DFT results

* beta-P4S3I2(100) slab: RPBE H adsorption energy (RPBE) 0.67 eV
* Co2N(011) slab [#58]: RPBE H adsorption energy (RPBE) -0.24 eV, N adsorption energy (RPBE) 0.25 eV, RPBE adsorption energy difference E_ads(H) − E_ads(N) -0.49 eV
* NiIr7(111) slab [#225]: RPBE H adsorption energy (RPBE) -0.36 eV, DFT-RPBE OH adsorption energy 0.46 eV, ΔE_H* − ΔE_OH* from RPBE -0.82 eV
* Pt2NiAl [P4/mmm], (111) surface: RPBE H adsorption energy (RPBE) -0.47 eV, DFT-RPBE OH adsorption energy -0.19 eV, ΔE_H* − ΔE_OH* from RPBE -0.29 eV